With r2SCAN+rVV10, we obtain for Sr+Sn co-substituted rocksalt AlN (cation-site fractions: 4.17% Sr, 4.17% Sn) (zero stress, one Al44Sr2Sn2N48 special quasirandom structure (SQS)) a mean Bader charge of Al of 2.53 e, a mean Bader charge of Sn of 2.26 e, a mean Bader charge of Sr of 1.35 e and a mean Bader charge of N of -2.47 e.